Calculations on a (111)-oriented surface of Cu$_{7}$Au in Fm$\bar{3}$m with r2SCAN yield a ΔE_F* (r2SCAN) of -0.463 eV.
Calculations on a (001)-oriented surface of Ca$_{2}$Eu$_{2}$In$_{2}$N in I4$_{1}$/amd with r2SCAN yield a surface energy σ of 0.76 J m-2.
Calculations on SrLaPt in Pnma with r2SCAN yield a ΔE$_{f}$ of -0.81 eV/atom.
With r2SCAN, we obtain for a (11$\bar{2}$2)-oriented surface of Ti$_{6}$O$_{2}$N in P$\bar{3}$1m a surface energy σ of 2.23 J m-2.